Crystal; System; Functional; Remark; Result
Mo(110) (clean surface); "N atom (in C8H21N2Si; bonded to H, C and Si, and to Mo of the surface; one of 2 alike) of reacted SiH2(NHtBu)2 (split into C8H21N2Si (on Mo) and H (on Mo)), coverage 0.65 per nm²"; r2SCAN+rVV10; other products may be lower; "length of the N–H bond 1.02 angstrom; length of the N–C bond 1.50 angstrom; length of the N–Si bond 1.80 angstrom; adsorbate–substrate bond distance d(N–Mo) 2.53 angstrom; vertical position with respect to the top non-H surface atom prior to adsorption 2.6 angstrom"
α-cristobalite SiO2(101) surface with 4.9 single silanol groups per nm²; "N atom (in Cl3H2NW; bonded to 2 H and W) of the adsorbed product of the step O-WCl4* + NH3 → O-WCl3(NH2)* + HCl (earlier: WCl5 binds at O-H and loses Cl as HCl), coverage 0.61 per nm²"; r2SCAN+rVV10; the product may have lower forms; "length of the N–H bond 1.01 angstrom; length of the N–W bond 1.89 angstrom; vertical position with respect to the top non-H surface atom prior to adsorption 2.6 angstrom"
W(110) with half a monolayer of O adsorbed at three-fold hollows in a (2×1) pattern; "N atom (in H3N2; bonded to H and N, and to 2 W of the surface) of the adsorbed product of the step N2H4 → NHNH2* + H* (N2H4 dissociates at a bond to H), coverage 0.88 per nm²"; r2SCAN+rVV10; the product may have lower forms; "length of the N–H bond 1.02 angstrom; bond length d(N-N) 1.44 angstrom; distance from N to the nearest surface W atom 2.12 angstrom; d_max(N–W) to the surface 2.17 angstrom; vertical position with respect to the top non-H surface atom prior to adsorption 0.5 angstrom"
α-SnO; N-H pair (N_O–H_i), charge 0, C1 but nearly Cs symmetry; PBEsol at r2SCAN's lattice; -; bond length r(N–H) in the defect centre 1.038 angstrom
clean (0001) face of Al2O3 in the alpha phase; "N atom (in NH2; bonded to 2 H, and to Al of the surface) of the adsorbed product of the step NH3 → NH2* + H* (NH3 dissociates at a bond to H), coverage 0.73 per nm²"; r2SCAN+rVV10; the product may have lower forms; "length of the N–H bond 1.01 angstrom; adsorbate–substrate bond distance d(N–Al) 1.79 angstrom; vertical position with respect to the top non-H surface atom prior to adsorption 2.3 angstrom"
Cu(110) (clean surface); "N atom (in H3N2; bonded to 2 H and N, and to Cu of the surface) of the adsorbed product of the step N2H4 → NHNH2* + H* (N2H4 dissociates at a bond to H), coverage 0.93 per nm²"; r2SCAN+rVV10; the product may have lower forms; "length of the N–H bond 1.02 angstrom; bond length d(N-N) 1.47 angstrom; adsorbate–substrate bond distance d(N–Cu) 2.16 angstrom; vertical position with respect to the top non-H surface atom prior to adsorption 1.8 angstrom"